Task: estimate the rev-vdW-DF2 result for SiCl/Mo(110) (remark: some starts fell apart, so it may be short-lived).
Answer: adsorbate net charge from Bader charge analysis -0.37 e, ΔΦ upon adsorption (1 adsorbate per 1.12 nm²) 0.30 eV and highest harmonic vibrational frequency of the adsorbate 561 cm⁻¹

Task: estimate the ωB97M-V/SMD//B3LYP-D4 result for the third intermediate in the aqueous cleavage of the Si-N bond of Si(OH)2F-NHSiH3 (a cluster model of silicon nitride) by F⁻ (3 further explicit waters, etchant at 1 mol/L, associative path; at this point: adduct).
Answer: Si-N WBO (bond to leaving group) 0.34, IAO atomic charge at the Si centre 1.91 e and IAO-derived partial atomic charge on the N being displaced -0.95 e

Task: estimate the CCSD(T)//ωB97X-D3(BJ) result for the gas-phase dissociative electron attachment e⁻ + TiEt → Ti⁻ + C2H5 (remark: not checked against measurements).
Answer: thermochemical threshold at 0 K 1.86 eV

Q: What does r²SCAN ΔSCF on r²SCAN+rVV10 geometries give for a surface O atom (bonded to H and 2 Zn, and to Al of the adsorbate; donating an H bond to O; 1.3 Å below the adsorbate-free surface's top heavy atom) beside reacted AlEt3 (split into C4H10Al (on O) and C2H5 (on Ga)) on amorphous InGaZnO4 with a surface OH density of 6.9 nm⁻² (coverage = 0.86/nm2) (remark: its lab check passed, but had no case like this; one small patch, and a learned potential made the glass; the surface is metastable, as it has a lower form; other products may be lower)?
A: The O 1s core ionization energy (relative to the vacuum level of the surface with no adsorbate, calibrated using one experimental peak) is 536.74 eV, the O 1s chemical shift referenced to the substrate's own O 1s line is 2.20 eV, the initial-state contribution to the O 1s core-level shift relative to the substrate peak is 1.11 eV and the O 1s final-state shift vs. the substrate line is 1.09 eV.